Q: What does optB88-vdW give for Ti10CdIn (C2/m) (remark: doubtful: it includes the strain energy of another functional's geometry)?
A: The Ti5In–Ti5Cd mixing energy (Cmmm endmembers as reference) is -2.368 meV/atom.